Calculated properties

monoclinic NbAs2 (niobium diarsenide) (C2/m), (100) face, 12.2 Å thick film by WC → WF 4.9 eV